Calculated properties

Compound, System, Functional, Remark, Result
4-layer GaS with stacking sequence AbbA-BccB-CaaC-BccB, "sites labeled bottom to top, uppercase for anions and lowercase for cations", r²SCAN+rVV10, not checked against measurements, "difference in mean electrostatic potential at the atomic sites (layer 2 minus layer 1, counted from the bottom) -4.1 mV; upward e⁻ transfer (layer 1 → layer 2) 0.49 ×10¹² cm⁻²; difference in mean electrostatic potential at the atomic sites (layer 3 minus layer 2, counted from the bottom) -10.7 mV; upward e⁻ transfer (layer 2 → layer 3) 0.52 ×10¹² cm⁻²; difference in mean electrostatic potential at the atomic sites (layer 4 minus layer 3, counted from the bottom) 4.5 mV; upward e⁻ transfer (layer 3 → layer 4) -0.50 ×10¹² cm⁻²"
6-layer stack of BN in Ab Ca Ab Bc Ab Bc stacking, "sites labeled bottom to top, uppercase for anions and lowercase for cations", DFT-LDA, not checked against measurements, "difference in mean electrostatic potential at the atomic sites (layer 2 minus layer 1, counted from the bottom) -126.4 mV; difference in mean electrostatic potential at the atomic sites (layer 3 minus layer 2, counted from the bottom) 142.6 mV; difference in mean electrostatic potential at the atomic sites (layer 4 minus layer 3, counted from the bottom) 141.6 mV; difference in mean electrostatic potential at the atomic sites (layer 5 minus layer 4, counted from the bottom) -136.6 mV; difference in mean electrostatic potential at the atomic sites (layer 6 minus layer 5, counted from the bottom) 126.2 mV"
5-layer stack of H-MoTe2 in AbA CaC AbA BcB CaC stacking, "sites labeled bottom to top, uppercase for anions and lowercase for cations", HSE06 on r²SCAN+rVV10 geometries, not checked against measurements, "difference in mean electrostatic potential at the atomic sites (layer 2 minus layer 1, counted from the bottom) 57.8 mV; difference in mean electrostatic potential at the atomic sites (layer 3 minus layer 2, counted from the bottom) -51.7 mV; difference in mean electrostatic potential at the atomic sites (layer 4 minus layer 3, counted from the bottom) -54.2 mV; difference in mean electrostatic potential at the atomic sites (layer 5 minus layer 4, counted from the bottom) -59.9 mV"